Formula & Symmetry & Method & Principal refractive index at 589 nm (62° from a) & 589 nm refractive index for polarization 23° off the c-axis & Principal refractive index at 589 nm (29° from b) \\
\hline
C$_{18}$H$_{24}$N$_{2}$O$_{4}$ & P-1 & r2SCAN+rVV10 shifted to the HSE06 gap & 1.50 & 1.77 & 1.79 \\